Simulation summary

Formula  Space group  Case  Functional  Remark  Result
ordered Mg0.5Hg0.5S  Pmc21  -  r2SCAN  -  mean LO phonon frequency ωLO 28 meV
Zn3P2S8  P-4n2  -  r2SCAN  without LO-TO splitting  ω_max(Γ) 621 cm⁻¹
MnScAlS4  Imma  at 600 K  r2SCAN  -  phononic part of the thermal conductivity 3.0 W m⁻¹ K⁻¹; κ_lat without phonon-isotope scattering 3.0 W m⁻¹ K⁻¹; lattice thermal conductivity at a grain size of 100 nm 2.0 W m⁻¹ K⁻¹; phonon thermal diffusivity 1.5 mm²/s; constant-volume volumetric heat capacity ρc_v 2.02 MJ/(m³ K); anharmonic linewidth/frequency (heat-capacity-weighted, %) 4.8
TiBaOF4  Pbcm  electron carriers  HSE06 + spin-orbit coupling  -  thermopower at 900 K for a doping level of 1e+18 cm⁻³ -789 μV K⁻¹; thermopower at 900 K for a doping level of 1e+19 cm⁻³ -591 μV K⁻¹; thermopower at 900 K for a doping level of 1e+20 cm⁻³ -392 μV K⁻¹; thermopower at 900 K for a doping level of 1e+21 cm⁻³ -187 μV K⁻¹